compound	symmetry	system	theory	remark	result
Pd₂AuGa₂	P4/mbm	Cd_Au defect, 1 out of 6	BEEF-vdW	doubtful	near-Fermi-level density of states (DOS, window half-width ≈ 0.4 eV) 0.274 states/eV per atom
Ti₂W₅C₃N₄	P3m1	O_N defect (site 3 of 4), with 8.33% oxygen	DFT (r2SCAN)	-	near-Fermi-level density of states (DOS, window half-width ≈ 0.4 eV) 0.351 states/eV per atom
CaPt₄Al₆	P6̄m2	-	optB88-vdW	-	near-Fermi-level density of states (DOS, window half-width ≈ 0.4 eV) 0.372 states/eV per atom
YPd₄P₂	C2/m	Ag_Pd defect (site 2 of 2), 1 out of 16	HISS	-	near-Fermi-level density of states (DOS, window half-width ≈ 0.4 eV) 0.281 states/eV per atom
Ti₆ZnSn	P4/mmm	-	hybrid DFT (HSE06)	-	near-Fermi-level density of states (DOS, window half-width ≈ 0.4 eV) 0.812 states/eV per atom
Ti₂Ru₃IrAl₂	P4/mmm	Ru_Ti⁰ defect, simulation box of 32 atoms	DFT (LDA)	-	near-Fermi-level density of states (DOS, window half-width ≈ 0.4 eV) 0.399 states/eV per atom
TiTa₂NbC₄	R3m	-	DFT-PBEsol	-	near-Fermi-level density of states (DOS, window half-width ≈ 0.4 eV) 0.317 states/eV per atom
HfTa3C2	P-3m1	Zr substituting for Hf, 1 in 6	rMS-RPBEl	-	near-Fermi-level density of states (DOS, window half-width ≈ 0.4 eV) 0.506 states/eV per atom
La₆PtSe₃S₂	P1̄	Cᵢ⁰ defect, simulation box of 36 atoms	DFT-PBEsol	-	near-Fermi-level density of states (DOS, window half-width ≈ 0.4 eV) 0.558 states/eV per atom
Zr3MoAl2N2	P3m1	V substituting for Zr (site 1 of 3), 1 in 12	DFT-PBEsol	-	near-Fermi-level density of states (DOS, window half-width ≈ 0.4 eV) 0.464 states/eV per atom
YCuSi	Pmmm	neutral B interstitial, 24-atom cell	DFT (r2SCAN)	-	near-Fermi-level density of states (DOS, window half-width ≈ 0.4 eV) 0.438 states/eV per atom
Ag₆NiRh₂Au₃	Cmmm	-	DFT (LDA)	-	near-Fermi-level density of states (DOS, window half-width ≈ 0.4 eV) 0.918 states/eV per atom; DOS spin polarization near EF -21.83 %; maximum local spin moment 0.467 μB
MnPd₁₂Sb₃	P4/mmm	-	mBEEF	-	near-Fermi-level density of states (DOS, window half-width ≈ 0.4 eV) 0.418 states/eV per atom; DOS spin polarization near EF -5.05 %; maximum local spin moment 4.266 μB
CaMg14Zr	P-6m2	neutral Mg vacancy (next to 1 Ca, 10 Mg and 1 Zr), 32-atom cell	HSE12s	doubtful	near-Fermi-level density of states (DOS, window half-width ≈ 0.4 eV) 0.460 states/eV per atom
RuNiCu2Al4	Amm2	neutral Ni-on-Ru antisite, 32-atom cell	AM05	-	near-Fermi-level density of states (DOS, window half-width ≈ 0.4 eV) 0.332 states/eV per atom
W₇Mo	Im3̄m	Vac_W⁰ defect (next to 8 W), simulation box of 32 atoms	HSE12	-	near-Fermi-level density of states (DOS, window half-width ≈ 0.4 eV) 0.312 states/eV per atom